wurtzite-type ZnO containing 4.17 at.% substitutional sulfur on an anion basis, stress: 0, cell: Zn48O46S2, polarization switching: homogeneous, path: via layered hexagonal by r2SCAN+rVV10 (remark: not checked against measurements) → ferroelectric switching energy barrier 131.1 meV per formula unit, energy difference between the reversed and initial states at fixed dopant positions 0.0 meV per formula unit, ferroelectric polarization P_s along c, half of the total reversal 2P_s 84.2 μC/cm2
thermal ALD of TiSi2 on Si/Ti-terminated C54-TiSi2(131) (axes a < b < c) from Ti(CH3)2Cp2, then SiHCl3, then H2, doses: 10 Pa for 2 s then 100 Pa for 10 s then 100 Pa for 10 s, with 5 s purges by a mean-field microkinetic model on r2SCAN+rVV10//rev-vdW-DF2 (worse than guessing on published processes) (remark: this model missed its lab check; the model has no sink for the precursor's carbon, so any that stays limits growth; some by-products' volatility is assumed; no growth of TiSi2, with solid SiC favoured; that may be false, as this functional puts deposition too far uphill; not yet steady) → net growth per cycle (GPC) of Si at 200 °C 0.00 atoms/nm², net growth per cycle (GPC) of Ti at 200 °C 0.00 atoms/nm²